We ran HSE06 (on a learned potential's structures, which DFT didn't relax again where its forces were small, with any size correction from that potential's own relaxations, and in HSE06's lattice) on Ba4Nb2O9 in P63/m (ion: Li, by: interstitial, directions: 1) (remark: here with no correction for the supercell's size) and found that its HSE06 migration barrier of interstitial Li along the lowest-energy path is 0.758 eV. We ran HSE06 (on a learned potential's structures, which DFT didn't relax again where its forces were small, with any size correction from that potential's own relaxations, and in HSE06's lattice) on ZrSi2O6 in No. 15 (ion: Li, by: interstitial, directions: 1) and found that its HSE06 migration barrier of interstitial Li along the lowest-energy path is 0.782 eV.